LiCu2Si (Fm-3m)
functional: r2SCAN + Boltzmann transport with electron-phonon scattering
remark: this method missed its lab check on Hall coefficients for a constant mean free path
weak-field ordinary Hall coefficient at 295 K: 1.45 ×10⁻¹⁰ m³/C
Hall mobility limited by electron-phonon scattering at T = 295 K: 27 cm²/Vs

intermetallic LuRhIn (Pnma, #62), after r2SCAN structural relaxation, unit cell with b < a < c
functional: r2SCAN with spin–orbit coupling + Boltzmann transport with a constant relaxation time
remark: the same calculation in r2SCAN missed its lab check on Hall coefficients for a constant mean free path; so anisotropic that a polycrystal's value can lie far from the mean
ordinary low-field Hall coefficient RH for B ∥ a at 295 K (negative for electrons): 4.09 ×10⁻¹⁰ m³/C
low-field ordinary Hall constant at 295 K for a field applied along the b direction (positive if hole-like): 5.48 ×10⁻¹⁰ m³/C
weak-field ordinary Hall constant at 295 K for a c-axis field (positive if hole-like): 3.50 ×10⁻¹⁰ m³/C
ordinary Hall coefficient R0 in the weak-field limit at 295 K, averaged over directions (negative for electron-like carriers): 4.36 ×10⁻¹⁰ m³/C

intermetallic LaMg2Cu9 (P63/mmc, #194), r²SCAN geometry
functional: LAK + Boltzmann transport with a constant relaxation time
remark: the same calculation in r2SCAN missed its lab check on Hall coefficients for a constant mean free path
ordinary low-field Hall coefficient RH for B ∥ a at 295 K (negative for electrons): 3.94 ×10⁻¹⁰ m³/C
weak-field ordinary Hall constant at 295 K for a c-axis field (positive if hole-like): -3.77 ×10⁻¹⁰ m³/C
ordinary Hall coefficient R0 in the weak-field limit at 295 K, averaged over directions (negative for electron-like carriers): 1.37 ×10⁻¹⁰ m³/C

Y3Pd2Si3 (yttrium palladium silicide) (Cmcm, #63), r²SCAN geometry, a < b < c setting
functional: LAK + Boltzmann transport with a constant mean free path
remark: the same calculation in r2SCAN missed its lab check; so anisotropic that a polycrystal's value can lie far from the mean
ordinary low-field Hall coefficient RH for B ∥ a at 295 K (negative for electrons): -3.11 ×10⁻¹⁰ m³/C
low-field ordinary Hall constant at 295 K for a field applied along the b direction (positive if hole-like): 8.18 ×10⁻¹⁰ m³/C
weak-field ordinary Hall constant at 295 K for a c-axis field (positive if hole-like): 8.46 ×10⁻¹⁰ m³/C
ordinary Hall coefficient R0 in the weak-field limit at 295 K, averaged over directions (negative for electron-like carriers): 4.51 ×10⁻¹⁰ m³/C

ZrCu2Cd (Fm-3m), r2SCAN structure
functional: LAK + Boltzmann transport with a constant mean free path
remark: the same calculation in r2SCAN missed its lab check
weak-field ordinary Hall coefficient at 295 K: 3.88 ×10⁻¹⁰ m³/C

B2 MgAu (Pm-3m, #221), r²SCAN geometry
functional: HSE06 + Boltzmann transport with a constant relaxation time
remark: the same calculation in r2SCAN missed its lab check on Hall coefficients for a constant mean free path
weak-field ordinary Hall coefficient at 295 K: -0.437 ×10⁻¹⁰ m³/C

YRh2Si2 (yttrium rhodium silicide) (I4/mmm, #139), r²SCAN geometry
functional: PBEsol + Boltzmann transport with a constant mean free path
remark: the same calculation in r2SCAN missed its lab check
ordinary low-field Hall coefficient RH for B ∥ a at 295 K (negative for electrons): 4.25 ×10⁻¹⁰ m³/C
weak-field ordinary Hall constant at 295 K for a c-axis field (positive if hole-like): 0.812 ×10⁻¹⁰ m³/C
ordinary Hall coefficient R0 in the weak-field limit at 295 K, averaged over directions (negative for electron-like carriers): 3.10 ×10⁻¹⁰ m³/C

Hf2CoP (hafnium cobalt phosphide) (P21/m, #11), after r2SCAN structural relaxation, unit cell with b < a < c
functional: PBEsol + Boltzmann transport with a constant relaxation time
remark: the same calculation in r2SCAN missed its lab check on Hall coefficients for a constant mean free path
ordinary Hall coefficient R0 in the weak-field limit at 295 K, averaged over directions (negative for electron-like carriers): 0.031 ×10⁻¹⁰ m³/C

Li2AuGe (F-43m), r2SCAN structure
functional: HSE06 + Boltzmann transport with a constant mean free path
remark: the same calculation in r2SCAN missed its lab check
weak-field ordinary Hall coefficient at 295 K: 2.01 ×10⁻¹⁰ m³/C

MAX-phase Zr2InN, r²SCAN geometry
functional: r2SCAN + Boltzmann transport with a constant relaxation time
remark: this method missed its lab check on Hall coefficients for a constant mean free path
ordinary low-field Hall coefficient RH for B ∥ a at 295 K (negative for electrons): -6.65 ×10⁻¹⁰ m³/C
weak-field ordinary Hall constant at 295 K for a c-axis field (positive if hole-like): -5.30 ×10⁻¹⁰ m³/C
ordinary Hall coefficient R0 in the weak-field limit at 295 K, averaged over directions (negative for electron-like carriers): -6.20 ×10⁻¹⁰ m³/C

IrGe (iridium germanide) (Pnma, #62), after r2SCAN structural relaxation, unit cell with b < a < c
functional: LAK + Boltzmann transport with a constant relaxation time
remark: the same calculation in r2SCAN missed its lab check on Hall coefficients for a constant mean free path; so anisotropic that a polycrystal's value can lie far from the mean
ordinary low-field Hall coefficient RH for B ∥ a at 295 K (negative for electrons): 1.06 ×10⁻¹⁰ m³/C
low-field ordinary Hall constant at 295 K for a field applied along the b direction (positive if hole-like): 0.252 ×10⁻¹⁰ m³/C
weak-field ordinary Hall constant at 295 K for a c-axis field (positive if hole-like): 1.51 ×10⁻¹⁰ m³/C
ordinary Hall coefficient R0 in the weak-field limit at 295 K, averaged over directions (negative for electron-like carriers): 0.941 ×10⁻¹⁰ m³/C

antiperovskite Y3TlC, r²SCAN geometry
functional: HSE06 + Boltzmann transport with a constant mean free path
remark: the same calculation in r2SCAN missed its lab check; its Fermi surface is small, so slight doping could change this greatly
weak-field ordinary Hall coefficient at 295 K: -270 ×10⁻¹⁰ m³/C

TiAl3-type TaNi3, r²SCAN geometry
functional: r2SCAN + Boltzmann transport with a constant relaxation time
remark: this method missed its lab check on Hall coefficients for a constant mean free path
ordinary low-field Hall coefficient RH for B ∥ a at 295 K (negative for electrons): 1.58 ×10⁻¹⁰ m³/C
weak-field ordinary Hall constant at 295 K for a c-axis field (positive if hole-like): 3.17 ×10⁻¹⁰ m³/C
ordinary Hall coefficient R0 in the weak-field limit at 295 K, averaged over directions (negative for electron-like carriers): 2.11 ×10⁻¹⁰ m³/C

Th3P4-type La3Te4, r²SCAN geometry
functional: PBEsol + Boltzmann transport with a constant mean free path
remark: the same calculation in r2SCAN missed its lab check; without dispersion, so weakly bound layers or chains may lie too far apart
weak-field ordinary Hall coefficient at 295 K: -13.3 ×10⁻¹⁰ m³/C

Zr2Ni12P7 (zirconium nickel phosphide) (P-6, #174), r²SCAN geometry
functional: HSE06 + Boltzmann transport with a constant mean free path
remark: the same calculation in r2SCAN missed its lab check; the mean Hall coefficient's sign depends on the scattering that is assumed; so anisotropic that a polycrystal's value can lie far from the mean
ordinary low-field Hall coefficient RH for B ∥ a at 295 K (negative for electrons): 2.33 ×10⁻¹⁰ m³/C
weak-field ordinary Hall constant at 295 K for a c-axis field (positive if hole-like): -16.0 ×10⁻¹⁰ m³/C
ordinary Hall coefficient R0 in the weak-field limit at 295 K, averaged over directions (negative for electron-like carriers): -3.78 ×10⁻¹⁰ m³/C

antiperovskite Y3InC, r²SCAN geometry
functional: r2SCAN + Boltzmann transport with a constant relaxation time
remark: this method missed its lab check on Hall coefficients for a constant mean free path; its Fermi surface is small, so slight doping could change this greatly
weak-field ordinary Hall coefficient at 295 K: -271 ×10⁻¹⁰ m³/C